Computed values

formula & symmetry & case & theory & result \\
\hline
InGaBSb3 & Cc & - & GGA-PBEsol & formation energy 0.14 eV/atom \\
monoclinic Cs2Rb4OTe2 & C2/m & - & r²SCANh & calculated band gap 2.49 eV \\
monoclinic RbPCl6 & C2/m & - & r²SCAN & hole mass (harmonic mean over directions) 1.574 m_e \\
trigonal thallium bismuth chloride (TlBiCl6) & P312 & on the lattice of InBiCl6 & mTASK & calculated smallest direct gap 3.128 eV \\
InCu2Bi & Pmmn & - & r²SCAN & density of states within about 0.2 eV of the Fermi level 0.337 states/eV per atom \\
trigonal WReS3Te & P3m1 & - & r²SCAN+D3(BJ) & lowest optical phonon at the zone centre (negative if imaginary) 21.53 cm⁻¹ \\
orthorhombic zirconium tantalum carbide (ZrTa2C) & Cmmm & - & GGA-PBEsol & lowest optical phonon at the zone centre (negative if imaginary) 110.9 cm⁻¹ \\
WNb2VC4 & Pmm2 & - & GGA-PBEsol & resistivity at 300 K 64.3 μΩ cm \\